First-principles data

r2SCAN meta-GGA predicts that ZnBeSe2 [P-4m2] (at 300 K) has a cubic forces at classical thermal displacements percent of harmonic of 17, a four phonon percent of heat carrying phonons scattering of 9 and a tunnelling percent of conductivity of 0.00.

r²SCAN+U gives MnAlIrO6 [P-31c] (at 300 K) a cubic forces at classical thermal displacements percent of harmonic of 13, a four phonon percent of heat carrying phonons scattering of 2 and a tunnelling percent of conductivity of 4.

r2SCAN meta-GGA predicts that Y2Se2S [Cmcm] (T = 300 K) has a cubic forces at classical thermal displacements percent of harmonic of 17, a four phonon percent of heat carrying phonons scattering of 14 and a tunnelling percent of conductivity of 7.

r2SCAN meta-GGA gives BaZnBe2(BO3)2F2 [P-3] (T = 300 K) a cubic forces at classical thermal displacements percent of harmonic of 13, a four phonon percent of heat carrying phonons scattering of 6 and a tunnelling percent of conductivity of 7.

r2SCAN meta-GGA predicts that Sr2ScAlS5 [Cmc2_1] (T = 300 K) has a cubic forces at classical thermal displacements percent of harmonic of 18, a four phonon percent of heat carrying phonons scattering of 9 and a tunnelling percent of conductivity of 8.

r²SCAN+rVV10 gives SrCaAs2 [P-62m] (T = 600 K) a cubic forces at classical thermal displacements percent of harmonic of 29, a four phonon percent of heat carrying phonons scattering of 8 and a tunnelling percent of conductivity of 9.

r2SCAN meta-GGA predicts that LaCuHf2N4 [Cmcm] (T = 300 K) has a cubic forces at classical thermal displacements percent of harmonic of 13, a four phonon percent of heat carrying phonons scattering of 11 and a tunnelling percent of conductivity of 7.

r²SCAN+U predicts that Sr2MnMoO6 [P21/c] (at 300 K) has a cubic forces at classical thermal displacements percent of harmonic of 17, a four phonon percent of heat carrying phonons scattering of 10 and a tunnelling percent of conductivity of 21.

r²SCAN+rVV10 gives Fe2SeS [P4mm] (T = 300 K) a cubic forces at classical thermal displacements percent of harmonic of 21, a four phonon percent of heat carrying phonons scattering of 32 and a tunnelling percent of conductivity of 1.

r²SCAN+U gives FeNbO4 [C2/m] (T = 600 K) a cubic forces at classical thermal displacements percent of harmonic of 20, a four phonon percent of heat carrying phonons scattering of 12 and a tunnelling percent of conductivity of 17.

r2SCAN meta-GGA predicts that Zn2PdO4 [Imma] (T = 600 K) has a cubic forces at classical thermal displacements percent of harmonic of 23, a four phonon percent of heat carrying phonons scattering of 13 and a tunnelling percent of conductivity of 6.

r²SCAN+rVV10 predicts that NiPSe3 [C2/m] (at 600 K) has a cubic forces at classical thermal displacements percent of harmonic of 23, a four phonon percent of heat carrying phonons scattering of 10 and a tunnelling percent of conductivity of 4.